formula  space group  system  method  remark  result
VY2PO8  I-4m2  antimony-on-phosphorus substitution (Sb_P), 1 out of 4  hybrid DFT (HSE06)  -  calculated maximum gap around the Fermi energy 4.821 eV; calculated energy separation between the highest filled and lowest empty states 4.821 eV
CdCs3Br5  I4/mcm  -  HISS  -  calculated maximum gap around the Fermi energy 4.916 eV; calculated energy separation between the highest filled and lowest empty states 4.916 eV
Cu2HgSnTe4  I-42m  Se substituting for Hg, 1 in 4  hybrid DFT (HSE06)  -  calculated maximum gap around the Fermi energy 0.617 eV; calculated energy separation between the highest filled and lowest empty states 0.617 eV
MgZn5O6  C2/m  -  hybrid DFT (HSE06)  -  calculated maximum gap around the Fermi energy 3.121 eV; calculated energy separation between the highest filled and lowest empty states 3.121 eV
Tl3AgTe2  P2_1/c  cadmium-on-thallium substitution (CdTl) (12-fold site), 1 out of 12  hybrid DFT (HSE06)  -  calculated maximum gap around the Fermi energy 0.724 eV; calculated energy separation between the highest filled and lowest empty states 0.000 eV
stannite Cu2HgSiTe4  I-42m  Bi substituting for Hg, 1 in 5  hybrid DFT (HSE06)  doubtful  calculated maximum gap around the Fermi energy 0.563 eV
Cd2MgSeTe2  C2  -  PBEsol0  -  calculated maximum gap around the Fermi energy 1.819 eV; calculated energy separation between the highest filled and lowest empty states 1.819 eV
ordered MgS0.5Te0.5  R3m  neutral vacancy on the tellurium sublattice (VTe), supercell size: 64 atoms  DFT (r2SCAN)  -  calculated maximum gap around the Fermi energy 1.859 eV; calculated energy separation between the highest filled and lowest empty states 1.859 eV
MgPbSSe  P-6m2  -  TASK  -  calculated maximum gap around the Fermi energy 1.676 eV; calculated energy separation between the highest filled and lowest empty states 1.676 eV
wolframite indium tantalate  P2/c  thallium-on-indium substitution (TlIn), doped with 25% thallium  r2SCAN+D3(BJ)-ATM+SOC  -  calculated maximum gap around the Fermi energy 3.453 eV; calculated energy separation between the highest filled and lowest empty states 3.453 eV
TiIn2ZnO6  R3  neutral native oxygen interstitial (O_i), supercell size: 40 atoms  hybrid DFT (HSE06)  -  calculated maximum gap around the Fermi energy 4.128 eV; calculated energy separation between the highest filled and lowest empty states 4.128 eV
TlNaFr2F6  Fm-3m  oxygen-on-fluorine substitution (OF), doped with 4.17% oxygen  r2SCAN0  doubtful  calculated maximum gap around the Fermi energy 5.178 eV
GaBP2  Pmc21  neutral B-on-Ga antisite, 32-atom cell  hybrid DFT (HSE06)  -  calculated maximum gap around the Fermi energy 1.006 eV; calculated energy separation between the highest filled and lowest empty states 1.006 eV
Sr2H3B5O11  C2  neutral B vacancy (site 1 of 3), 42-atom cell  hybrid DFT (HSE06)  -  calculated maximum gap around the Fermi energy 3.825 eV; calculated energy separation between the highest filled and lowest empty states 1.325 eV; total spin magnetic moment of the cell 3 μB; highest spin magnetic moment among all atomic sites 0.583 μB
AlGa7As7Sb  R3m  neutral native aluminum interstitial (Al_i), supercell size: 48 atoms  r2SCAN+rVV10  -  calculated maximum gap around the Fermi energy 0.496 eV; calculated energy separation between the highest filled and lowest empty states 0.000 eV
Sr2H3NO6  P-62m  -  hybrid DFT (HSE06)  -  calculated maximum gap around the Fermi energy 4.746 eV; calculated energy separation between the highest filled and lowest empty states 4.746 eV